Simulation summary

When the neutral carbon interstitial in Bi3In4 (R-3) (supercell of 28 atoms, under indium-rich conditions) is calculated with SG4 (remark: doubtful: it includes the strain energy of another functional's geometry), the formation energy is 2.89 eV.